optB86b-vdW predicts that the point defect Cl_S (site 6 of 8) in trigonal MoS8Ta2W (P3m1) (substituted fraction x = 1/32) (remark: doubtful: the cells may differ in a second way, such as a distortion that only some of them made, so their differences needn't come from the stated change) has a density of states within about 0.4 eV of the Fermi level of 0.374 states/eV per atom.
HSE06 gives the point defect Sb_S in triclinic Pt4SSe6Te (P1) (substituted fraction x = 1/4) a density of states within about 0.4 eV of the Fermi level of 0.113 states/eV per atom.
r2SCAN predicts that the point defect Ga_Al (next to 9 Al and 3 Co) in rhombohedral Al2CoCu2 (R3m) (substituted fraction x = 1/14) has a density of states within about 0.4 eV of the Fermi level of 0.450 states/eV per atom, a spin polarisation near the Fermi level of -30.80 %, a net spin moment of the cell of 10.4 μB and a largest spin moment on one atom of 1.654 μB.
PBEsol predicts that substitutional vanadium on the zirconium site (site 1 of 3) in trigonal Co3HfZr2 (P-3m1) (substituted fraction x = 1/12) has a density of states within about 0.4 eV of the Fermi level of 0.987 states/eV per atom, a spin polarisation near the Fermi level of 2.66 %, a net spin moment of the cell of 14.29 μB and a largest spin moment on one atom of 1.675 μB.
HSE06 predicts that orthorhombic BaCuMgSe3 (Cmcm) has a density of states within about 0.4 eV of the Fermi level of 0.491 states/eV per atom.
PBEsol predicts that the point defect Zr_Sr in tetragonal As2CrCuSr (I-4m2) (substituted fraction x = 1/5) has a density of states within about 0.4 eV of the Fermi level of 0.579 states/eV per atom, a spin polarisation near the Fermi level of 37.98 %, a net spin moment of the cell of 13.38 μB and a largest spin moment on one atom of 3.011 μB.
HSE06 gives tetragonal CuGa2Ir2MnTi2 (P-4m2) a density of states within about 0.4 eV of the Fermi level of 0.241 states/eV per atom.
PBEsol gives the point defect Pb_Ge in monoclinic copper germanium telluride (Cu2GeTe3) (Cm) (substituted fraction x = 1/5) a density of states within about 0.4 eV of the Fermi level of 0.288 states/eV per atom.
LDA predicts that Cu3Au-type Ni3Sn has a density of states within about 0.4 eV of the Fermi level of 0.894 states/eV per atom.
r2SCAN+D3(BJ)-ATM+SOC gives Sr3Cu2O7 (I4/mmm) a density of states within about 0.4 eV of the Fermi level of 0.484 states/eV per atom.
TM predicts that the point defect Mn_Si (site 3 of 3) in beta′-Mg9Si5 (substituted fraction x = 1/10) has a density of states within about 0.4 eV of the Fermi level of 0.318 states/eV per atom, a spin polarisation near the Fermi level of -30.97 %, a net spin moment of the cell of 4.105 μB and a largest spin moment on one atom of 3.742 μB.
r2SCAN predicts that a neutral Mn-on-Ir antisite in VMnIrNi (Pmmm) (32-atom cell) (remark: doubtful) has a density of states within about 0.4 eV of the Fermi level of 0.767 states/eV per atom, a spin polarisation near the Fermi level of -39.72 %, a net spin moment of the cell of 22.03 μB and a largest spin moment on one atom of 3.500 μB.